r2SCAN gives triclinic Ba2MoO5 (P1) (remark: signs depend on the cell's orientation) an e11 of -0.27 C/m², an e12 of -0.01 C/m², an e13 of -0.01 C/m², an e14 of 0.01 C/m², an e15 of 0.00 C/m² and an e16 of 0.00 C/m².
r2SCAN gives MgBeS2 (I-42d) (remark: signs depend on the cell's orientation) an e14 of 0.10 C/m² and an e36 of 0.30 C/m².
r2SCAN+rVV10 and r2SCAN gives monoclinic Cd3Te2Se (Cc) (remark: signs depend on the cell's orientation) an e31 of 0.08 C/m², an e32 of 0.07 C/m², an e33 of -0.15 C/m² and an e35 of 0.00 C/m².
r2SCAN gives AlAsO4 (P3121) (remark: signs depend on the cell's orientation) an e11 of 0.19 C/m² and an e14 of 0.10 C/m².
r2SCAN+U and HSE06 gives MnTaMoO6 (P42nm) (remark: signs depend on the cell's orientation) an e15 of 0.89 C/m², an e31 of -0.54 C/m² and an e33 of 0.42 C/m².
r2SCAN gives monoclinic CaTeO3 (P2_1) (remark: signs depend on the cell's orientation) an e34 of -0.09 C/m² and an e36 of 0.08 C/m².
r2SCAN+rVV10 and r2SCAN predicts that monoclinic Cu2HgSiTe3S (Cm) (remark: signs depend on the cell's orientation) has an e31 of 0.25 C/m², an e32 of 0.10 C/m², an e33 of 0.08 C/m² and an e35 of 0.00 C/m².
r2SCAN predicts that Cu2CdGeTeS3 (Cm) (remark: signs depend on the cell's orientation) has an e31 of 0.06 C/m², an e32 of -0.10 C/m², an e33 of 0.12 C/m² and an e35 of -0.02 C/m².
r2SCAN+rVV10 and r2SCAN gives trigonal ordered ZnTe0.8Se0.2 (P3m1) (remark: signs depend on the cell's orientation) an e15 of -0.01 C/m², an e22 of -0.06 C/m², an e31 of 0.00 C/m² and an e33 of -0.04 C/m².
r2SCAN gives hexagonal Sr(OH)Cl (P6_3mc) (remark: signs depend on the cell's orientation) an e15 of -0.20 C/m², an e31 of 0.16 C/m² and an e33 of -0.40 C/m².
r2SCAN predicts that zinc-blende AlP (F-43m) (remark: signs depend on the cell's orientation) has an e14 of 0.00 C/m².
r2SCAN+rVV10 and r2SCAN gives ZnTe (remark: signs depend on the cell's orientation) an e14 of -0.06 C/m². Experimentally, it has a piezoelectric coefficient e14 of 0.028 C/m² (zincblende).
r2SCAN+U and HSE06 gives Sr2MnGe2O7 melilite (remark: signs depend on the cell's orientation) an e14 of 0.02 C/m² and an e36 of -0.08 C/m².
r2SCAN+rVV10 and r2SCAN predicts that monoclinic AgAlP2Se6 (C2) (remark: signs depend on the cell's orientation) has an e14 of 0.00 C/m², an e16 of 0.19 C/m², an e21 of 0.18 C/m², an e22 of -0.17 C/m², an e23 of 0.01 C/m² and an e25 of 0.00 C/m².
r2SCAN predicts that tetragonal Hf2ZrNi4Sb4 (I-42m) (remark: signs depend on the cell's orientation) has an e14 of 0.01 C/m² and an e36 of 0.04 C/m².
r2SCAN gives tetragonal GaAlTeO6 (P4_2nm) (remark: signs depend on the cell's orientation) an e15 of 0.03 C/m², an e31 of 0.01 C/m² and an e33 of 0.01 C/m².
r2SCAN+U and HSE06 gives monoclinic MnFe3Te4 (Cm) (remark: signs depend on the cell's orientation) an e11 of -0.02 C/m², an e12 of 0.01 C/m², an e13 of 0.02 C/m², an e15 of 0.08 C/m², an e24 of -0.05 C/m² and an e26 of 0.03 C/m².
r2SCAN+rVV10 and r2SCAN predicts that In2TeS2 (I41md) (remark: signs depend on the cell's orientation) has an e15 of -0.11 C/m², an e31 of -0.14 C/m² and an e33 of 0.20 C/m².
r2SCAN gives monoclinic GaPO2S2 (C2) (remark: signs depend on the cell's orientation) an e14 of -0.07 C/m², an e16 of -0.16 C/m², an e21 of 0.15 C/m², an e22 of -0.05 C/m², an e23 of -0.19 C/m² and an e25 of -0.24 C/m².
r2SCAN gives RbSnIO6 (P6322) (remark: signs depend on the cell's orientation) an e14 of 0.01 C/m².
r2SCAN+rVV10 and r2SCAN gives orthorhombic SrCaZnSbAs (Cmc2_1) (remark: signs depend on the cell's orientation) an e15 of 0.06 C/m², an e24 of 0.43 C/m², an e31 of 0.10 C/m², an e32 of 0.78 C/m² and an e33 of -0.65 C/m².
r2SCAN gives hexagonal RbLiCrO4 (P6_3) (remark: signs depend on the cell's orientation) an e14 of -0.02 C/m², an e15 of 0.09 C/m², an e31 of 0.17 C/m² and an e33 of -0.23 C/m².
r2SCAN+rVV10 and r2SCAN gives tetragonal Ga2TeSe2 (I4_1md) (remark: signs depend on the cell's orientation) an e15 of -0.04 C/m², an e31 of -0.09 C/m² and an e33 of 0.04 C/m².
r2SCAN+rVV10 and r2SCAN gives orthorhombic Rb4Al2S5 (Pna2_1) (remark: signs depend on the cell's orientation) an e15 of -0.23 C/m², an e24 of -0.13 C/m², an e31 of -0.03 C/m², an e32 of -0.13 C/m² and an e33 of 0.08 C/m².
r2SCAN and PBEsol+U gives tetragonal PdCrGeO6 (P4_2nm) (remark: signs depend on the cell's orientation) an e15 of -0.06 C/m², an e31 of -0.08 C/m² and an e33 of 0.21 C/m².
r2SCAN predicts that monoclinic Cu3P11 (Cm) (remark: signs depend on the cell's orientation) has an e11 of -0.09 C/m², an e12 of 0.01 C/m², an e13 of -0.02 C/m², an e15 of -0.08 C/m², an e24 of -0.03 C/m² and an e26 of 0.09 C/m².
r2SCAN gives orthorhombic GaAlO3 (Pna2_1) (remark: signs depend on the cell's orientation) an e15 of -0.57 C/m², an e24 of 0.18 C/m², an e31 of 0.03 C/m², an e32 of 0.74 C/m² and an e33 of -1.03 C/m².
r2SCAN predicts that hexagonal K2SiF6 (P6_3mc) (remark: signs depend on the cell's orientation) has an e15 of 0.01 C/m², an e31 of 0.08 C/m² and an e33 of 0.01 C/m².
r2SCAN+U and HSE06 predicts that triclinic Mn2GaCrO6 (P1) (remark: signs depend on the cell's orientation) has an e21 of 0.31 C/m², an e22 of -0.10 C/m², an e23 of 0.26 C/m², an e24 of -0.54 C/m², an e25 of 0.00 C/m² and an e26 of -0.41 C/m².
r2SCAN gives orthorhombic Cu2CdSiSe2S2 (Fmm2) (remark: signs depend on the cell's orientation) an e15 of -0.21 C/m², an e24 of 0.28 C/m², an e31 of -0.05 C/m², an e32 of 0.23 C/m² and an e33 of 0.16 C/m².
r2SCAN+rVV10 and r2SCAN predicts that triclinic ZnIn3AsSe4 (P1) (remark: signs depend on the cell's orientation) has an e31 of 0.05 C/m², an e32 of 0.04 C/m², an e33 of 0.00 C/m², an e34 of 0.03 C/m², an e35 of -0.10 C/m² and an e36 of 0.12 C/m².
r2SCAN predicts that Cu2Ga2Se3S (C2) (remark: signs depend on the cell's orientation) has an e34 of 0.02 C/m² and an e36 of 0.00 C/m².